Calculations on YScFe4 (space group F-43m) with r²SCAN yield an Y-4d N(EF) per eV per Y atom of 0.69, a Sc-3d N(EF) per eV per Sc atom of 1.05 and a Fe-3d N(EF) per eV per Fe atom of 0.81.

With r²SCAN, we obtain for SmPdGa (space group Pnma, No. 62) a Sm-5d N(EF) per eV per Sm atom of 0.66, a Pd-4d N(EF) per eV per Pd atom of 0.17, a Ga-4s N(EF) per eV per Ga atom of 0.041 and a Ga-4p N(EF) per eV per Ga atom of 0.66.

Calculations on Zr2Ti4Co3C3 (space group C2/c, No. 15) with r²SCAN yield a Zr-4d N(EF) per eV per Zr atom of 0.52, a Ti-3d N(EF) per eV per Ti atom of 0.47, a Co-3d N(EF) per eV per Co atom of 0.85 and a C-2p N(EF) per eV per C atom of 0.063.

With r²SCAN, we obtain for Y4Co2Pd (space group Cm, No. 8) an Y-4d N(EF) per eV per Y atom of 0.66, a Co-3d N(EF) per eV per Co atom of 0.56 and a Pd-4d N(EF) per eV per Pd atom of 0.087.

With r2SCAN+rVV10, we obtain for BaPb2Sb2 (space group R-3m, No. 166) a Ba-5d N(EF) per eV per Ba atom of 0.001, a Pb-6s N(EF) per eV per Pb atom of 0.003, a Pb-6p N(EF) per eV per Pb atom of 0.006, a Sb-5s N(EF) per eV per Sb atom of 0.001 and a Sb-5p N(EF) per eV per Sb atom of 0.012.

Calculations on Sc6Ir5In (space group Immm, No. 71) with r²SCAN yield a Sc-3d N(EF) per eV per Sc atom of 0.099, an Ir-5d N(EF) per eV per Ir atom of 0.22, an In-5s N(EF) per eV per In atom of 0.078 and an In-5p N(EF) per eV per In atom of 0.17.

With r²SCAN, we obtain for Mg14GaAl (space group P-6m2, No. 187) a Ga-4s N(EF) per eV per Ga atom of 0.067, a Ga-4p N(EF) per eV per Ga atom of 0.49 and an Al-3p N(EF) per eV per Al atom of 0.48.

With r²SCAN, we obtain for Y5Pd2Au (space group I4/mcm) an Y-4d N(EF) per eV per Y atom of 1.05, a Pd-4d N(EF) per eV per Pd atom of 0.13 and an Au-5d N(EF) per eV per Au atom of 0.094.

With r²SCAN, we obtain for Ce2OsN3 (space group Immm) a Ce-5d N(EF) per eV per Ce atom of 0.19, a Ce-4f N(EF) per eV per Ce atom of 1.21, an Os-5d N(EF) per eV per Os atom of 0.50 and a N-2p N(EF) per eV per N atom of 0.069.

With r²SCAN, we obtain for Ti2SbP (space group P6_3/mmc, No. 194) a Ti-3d N(EF) per eV per Ti atom of 0.62, a Sb-5s N(EF) per eV per Sb atom of 0.008, a Sb-5p N(EF) per eV per Sb atom of 0.051 and a P-3p N(EF) per eV per P atom of 0.024.

Calculations on Nb14RhZn (space group Cmmm, No. 65) with r²SCAN yield a Nb-4d N(EF) per eV per Nb atom of 0.80, a Rh-4d N(EF) per eV per Rh atom of 0.29 and a Zn-3d N(EF) per eV per Zn atom of 0.022.

Calculations on Nb4InSnC2 (space group P-6m2) with r²SCAN yield a Nb-4d N(EF) per eV per Nb atom of 0.71, an In-5s N(EF) per eV per In atom of 0.030, an In-5p N(EF) per eV per In atom of 0.16, a Sn-5s N(EF) per eV per Sn atom of 0.082, a Sn-5p N(EF) per eV per Sn atom of 0.23 and a C-2p N(EF) per eV per C atom of 0.095.

Calculations on Sr2PtZn4Ga3 (space group P-4m2, No. 115) with r²SCAN yield a Sr-4d N(EF) per eV per Sr atom of 0.42, a Pt-5d N(EF) per eV per Pt atom of 0.29, a Zn-3d N(EF) per eV per Zn atom of 0.013, a Ga-4s N(EF) per eV per Ga atom of 0.043 and a Ga-4p N(EF) per eV per Ga atom of 0.55.

With r2SCAN+rVV10, we obtain for Na3NpSn2Te6 (space group C2/m) a Np-6d N(EF) per eV per Np atom of 0.18, a Np-5f N(EF) per eV per Np atom of 0.55, a Sn-5s N(EF) per eV per Sn atom of 0.41, a Sn-5p N(EF) per eV per Sn atom of 0.035, a Te-5s N(EF) per eV per Te atom of 0.005 and a Te-5p N(EF) per eV per Te atom of 0.36.

With r²SCAN, we obtain for HfTiNbPd (space group P4mm) a Hf-5d N(EF) per eV per Hf atom of 0.64, a Ti-3d N(EF) per eV per Ti atom of 0.97, a Nb-4d N(EF) per eV per Nb atom of 0.95 and a Pd-4d N(EF) per eV per Pd atom of 0.16.

Calculations on W3Ir5 (space group Cmmm, No. 65) with r²SCAN yield a W-5d N(EF) per eV per W atom of 0.67 and an Ir-5d N(EF) per eV per Ir atom of 0.45.